Calculated properties

Task: estimate the r2SCAN result for the neutral Al vacancy in Cu2Sb-type MnAlGe (space group P4/nmm, #129) (at the Al-rich extreme).
Answer: unrelaxed formation energy 1.61 eV and change of net moment -0.1 μB